vitreous HfO₂, reaction Hf-O + H2O → Hf-OH + H-O of one molecule with one Hf-O bond, lowest found in a search over such bonds; r2SCAN+rVV10 (remark: barely checked against measurements; a learned potential made the glass; probably about 0.2 eV too low, to judge by coupled cluster on molecules; the search is unsure in glasses with a metal; the molecule may have easier ways to react; the attacked bond doesn't fully break); relative TS energy ΔETS (w.r.t. the gas-phase reactant and guest-free glass) -1.12 eV
bare (110) face of tungsten, reaction Hf(NMe2)4 → C8H23HfN4* + H* (by C-H scission; Hf(NMe2)4 = tetrakis(dimethylamido)hafnium) at a full inhibitor layer of hexamethyldisilazane (bound by SiMe3(NHSiMe3) → Si2C6H18N* + ½ H2; 2.0 per nm²), less one molecule per cell,, 1.48 nm² cell; rev-vdW-DF2//r2SCAN+rVV10 (remark: not checked against measurements; other bonds change too); energy of the transition state with respect to the separated reactants -0.78 eV; inhibitor-induced shift in transition-state energy (inhibited minus uninhibited surface, each at its best site) 2.25 eV; ΔEr for forming the adsorbed products from the non-interacting reactants -1.93 eV